{"compound": "MgFe3C", "space_group": "Pm-3m", "method": "GGA-PBEsol", "near-Fermi-level density of states (DOS, window half-width ≈ 0.4 eV) [states/eV per atom]": 0.861, "electron spin polarization in an energy window around E_F [%]": -51.33, "arithmetic mean of the Voigt and Reuss shear moduli [GPa]": 114.5, "Hill-averaged Young's modulus [GPa]": 291.5, "single-crystal elastic constant C11 [GPa]": 419.9, "single-crystal elastic constant C12 [GPa]": 110.3}
{"compound": "ordered LaGa0.5Al2.5", "space_group": "Amm2, orthorhombic", "method": "DFT-LDA", "near-Fermi-level density of states (DOS, window half-width ≈ 0.4 eV) [states/eV per atom]": 0.321}
{"compound": "ordered Ta1.5Nb1.5Pt", "space_group": "R32, rhombohedral", "system": "Vac_Nb^0 center, 32-atom cell", "method": "OFR2", "near-Fermi-level density of states (DOS, window half-width ≈ 0.4 eV) [states/eV per atom]": 0.906}
{"compound": "N1 O1 Zr3", "space_group": "R-3, rhombohedral", "method": "r2SCAN meta-GGA", "near-Fermi-level density of states (DOS, window half-width ≈ 0.4 eV) [states/eV per atom]": 0.414}